PBE run on ZrSnGeSiO8 in I-4 finished: volume = 10.7 Å^3/atom
PBEsol run on Sn2CGe in R3m finished: volume = 21.8 Å^3/atom